K6O(PO4)Cl [F-43m, #216] was studied in r2SCAN shifted to the HSE06 gap, where its optical absorption edge at 10 μm⁻¹ (direct transitions only) equals 4.23 eV, its direct contribution to the absorption coefficient at 589 nm equals 0.00 per μm and its ideal solar conversion efficiency of a 0.5 micron thick PV cell without phonon-assisted absorption equals 1.9 %.
Within r2SCAN shifted to the HSE06 gap, oxide argyrodite Li6O(PO4)Br is found to have an optical absorption edge at 10 μm⁻¹ (direct transitions only) of 8.05 eV, a direct contribution to the absorption coefficient at 589 nm of 0.00 per μm and an ideal solar conversion efficiency of a 0.5 micron thick PV cell without phonon-assisted absorption of 0.0 %.
Within r2SCAN shifted to the HSE06 gap, Fr2TlInF6 [Fm-3m, #225] is found to have an optical absorption edge at 10 μm⁻¹ (direct transitions only) of 5.93 eV, a direct contribution to the absorption coefficient at 589 nm of 0.00 per μm and an ideal solar conversion efficiency of a 0.5 micron thick PV cell without phonon-assisted absorption of 0.0 %.
Ba3MgIrO6 [R-3c, #167] was studied in r2SCAN shifted to the HSE06 gap, where its optical absorption edge at 10 μm⁻¹ (direct transitions only) equals 1.68 eV and its ideal solar conversion efficiency of a 0.5 micron thick PV cell without phonon-assisted absorption equals 18.0 %.